First-principles data

Calculations on the (001) surface of LaScSi [I4/mmm] (ending in La over Si) with DFT (r2SCAN) yield a specific surface energy of 0.62 J m-2.